{"compound": "HfO2:La (Pca2₁, 6.25% cation-site substitution, 1.56% of O sites vacant for charge balance)", "system": "(111) epitaxial film, -1% biaxial strain, alloy modeled by one Hf30La2O63 SQS", "method": "r2SCAN", "remark": "not checked against measurements", "⟨ε^S⟩, static relative permittivity": 22.2, "static dielectric constant perpendicular to the film plane at constant strain": 23.6, "ε∞ (mean)": 4.69, "static k value along the long a-axis at fixed strain": 20.4, "b-axis static k value at fixed strain": 23.3, "κ along the polar axis c (static, fixed strain)": 23.0}
{"compound": "Ge-substituted perovskite BaTiO3 (1 Ge on Ti sites per 8 formula units)", "system": "R3m symmetry, cell clamped at its zero-stress size and shape, pseudocubic a ≤ b ≤ c, single domain, T = 0 K", "method": "PBEsol", "remark": "the same calculation in r2SCAN+rVV10 missed its lab check; the cell is polar, so this may be a frozen ferroelectric's response", "average static permittivity ⟨εs⟩": 74.3, "total (electronic + ionic) dielectric constant along a": 74.3, "b-axis static dielectric constant": 74.3, "static permittivity εc": 74.3}